Computed values

TaN (space group #187), K diffusion by exchange with a vacancy, replacing tantalum, with a tantalum-site vacancy as its partner / r2SCAN (remark: not checked against measurements; a structure wasn't relaxed in its final electronic state) / solute-vacancy binding energy (positive if they attract) 1.05 eV
HfC (space group #225), In diffusion by exchange with a vacancy, replacing hafnium, with a hafnium-site vacancy as its partner / RPBE on r²SCAN geometries (remark: not checked against measurements; a lower resting form isn't counted) / solute-vacancy binding energy (positive if they attract) 1.74 eV
MoC (space group #187), Pd diffusion by exchange with a vacancy, replacing molybdenum, with a molybdenum-site vacancy as its partner / r2SCAN (remark: not checked against measurements) / solute-vacancy binding energy (positive if they attract) 0.78 eV
W2C (space group P-31m), Ca migration by the vacancy mechanism, on W's site, paired with a vacancy of W / PBEsol on r²SCAN geometries (remark: not checked against measurements) / solute-vacancy binding energy (positive if they attract) 0.54 eV
Ni2Si (space group Pnma), Sc migration by the vacancy mechanism, on Ni's site, paired with a vacancy of Ni, axes b < a < c / PBEsol on r²SCAN geometries (remark: not checked against measurements) / solute-vacancy binding energy (positive if they attract) 0.42 eV
NiAl (space group Pm-3m), Be migration by the vacancy mechanism, on Al's site, paired with a vacancy of Al / optB86b-vdW on r²SCAN geometries (remark: not checked against measurements; in the lowest pair an atom of Ni has filled the Al vacancy and left its own site empty) / solute-vacancy binding energy (positive if they attract) 0.01 eV
AlV2C (space group #194), Au diffusion by exchange with a vacancy, replacing aluminum, with an aluminum-site vacancy as its partner / r2SCAN (remark: not checked against measurements) / solute-vacancy binding energy (positive if they attract) 0.00 eV
V2N (space group P-31m), Si migration by the vacancy mechanism, on V's site, paired with a vacancy of V / RPBE on r²SCAN geometries (remark: not checked against measurements) / solute-vacancy binding energy (positive if they attract) 0.59 eV
AlOs (space group #221), Mo diffusion by exchange with a vacancy, replacing aluminum, with an aluminum-site vacancy as its partner / optB86b-vdW on r²SCAN geometries (remark: not checked against measurements; in the lowest pair an atom of Os has filled the Al vacancy and left its own site empty) / solute-vacancy binding energy (positive if they attract) 0.12 eV
ZrB2 (space group P6/mmm), Zn migration by the vacancy mechanism, on Zr's site, paired with a vacancy of Zr / PBEsol on r²SCAN geometries (remark: not checked against measurements; may not be converged with the cell's size) / solute-vacancy binding energy (positive if they attract) -0.15 eV
TiC (space group #225), Be diffusion by exchange with a vacancy, replacing carbon, with a carbon-site vacancy as its partner / optB86b-vdW on r²SCAN geometries (remark: not checked against measurements) / solute-vacancy binding energy (positive if they attract) 0.07 eV
Ta2C (space group #164), Sn diffusion by exchange with a vacancy, replacing tantalum, with a tantalum-site vacancy as its partner / r2SCAN (remark: not checked against measurements) / solute-vacancy binding energy (positive if they attract) 1.41 eV
TaTiN2 (space group #141), Ga diffusion by exchange with a vacancy, ordered-alloy cell, substitutional defect at N as a complex with a N monovacancy / optB86b-vdW on r²SCAN geometries (remark: not checked against measurements) / solute-vacancy binding energy (positive if they attract) 0.65 eV
AlIr (space group #221), Mg diffusion by exchange with a vacancy, replacing iridium, with an iridium-site vacancy as its partner / PBEsol on r²SCAN geometries (remark: not checked against measurements) / solute-vacancy binding energy (positive if they attract) 0.10 eV
RuTi (space group Pm-3m), Mn migration by the vacancy mechanism, on Ti's site, paired with a vacancy of Ti / PBEsol on r²SCAN geometries (remark: not checked against measurements; may not be converged with the cell's size) / solute-vacancy binding energy (positive if they attract) -0.20 eV
NbSi2 (space group #180), Fe diffusion by exchange with a vacancy, replacing niobium, with a niobium-site vacancy as its partner / r2SCAN (remark: not checked against measurements) / solute-vacancy binding energy (positive if they attract) 0.23 eV
Al3Ru2 (space group #139), La diffusion by exchange with a vacancy, replacing ruthenium, with a ruthenium-site vacancy as its partner / RPBE on r²SCAN geometries (remark: not checked against measurements) / solute-vacancy binding energy (positive if they attract) 1.62 eV